Calculated properties

hybrid DFT (HSE06) run on BaYNO (Pca21), (100) face, thickness t = 10.7 Å finished: EA = 1.21 eV
r2SCAN+SOC run on KNaHg2Br6 (R-3) (remark: doubtful) finished: directional harmonic mean hole mass ⟨1/mh*⟩⁻¹ = 1.435 m_e
DFT-LDA run on C38-type manganese aluminum germanide, Hg_Al defect, 1 of 8 replaced finished: density of states within about 0.4 eV of the Fermi energy = 0.584 states/eV per atom, spin polarisation near the Fermi level = -25.90 %, M_tot per cell = 15.88 μB, highest spin moment of any atom = 2.060 μB
DFT (r2SCAN) run on La2Ir4RhGe3 (P-4m2), neutral V_La defect, 30 atoms per supercell finished: mean outward displacement of first-shell atoms from the defect site = -0.027 angstrom, maximum atomic displacement in the host lattice = 0.088 angstrom
DFT (r2SCAN) run on Cu2Ni3Ge2 (R-3m), neutral H_i defect, 28-atom supercell, referenced to the pure elements finished: defect formation energy = 0.43 eV
hybrid DFT (HSE06) run on Cd2ZnTe3 (Cc), As substituting for Te (site 2 of 3), 1 in 18 finished: theoretical largest eigenvalue gap in the neighborhood of the Fermi level = 1.601 eV, theoretical highest occupied to lowest unoccupied eigenvalue gap = 0.000 eV
DFT (r2SCAN) run on BeAs2 (P21/c), neutral V_As defect (site 1 of 4), 48 atoms per supercell finished: theoretical largest eigenvalue gap in the neighborhood of the Fermi level = 0.299 eV, theoretical highest occupied to lowest unoccupied eigenvalue gap = 0.000 eV
DFT (r2SCAN) run on Ti2Ta (P6/mmm) finished: ΔEf = 0.06 eV atom⁻¹
MACE-MPA-0 (machine-learned potential) run on SrRh2Zn2 (I4/mmm) finished: modulus of rigidity (Hill average) = 26.42 GPa, VRH Young's modulus = 70.66 GPa, elastic stiffness constant C11 = 108.4 GPa, elastic stiffness constant C12 = 31.46 GPa, elastic stiffness constant C13 = 69.85 GPa, elastic stiffness constant C33 = 114.5 GPa
DFT (r2SCAN) run on Sr8Ca (I4/mmm), (100) face, thickness t = 12.4 Å finished: WF = 2.60 eV
DFT (PBEsol) run on Cs2BeO2 (C2/m), (010) face, thickness t = 8.8 Å finished: EA = 1.17 eV
OFR2 run on Zr4NiGa (I422), (100) face, thickness t = 6.7 Å (remark: doubtful: it includes the strain energy of another functional's geometry) finished: surface energy σ = 1.92 J m-2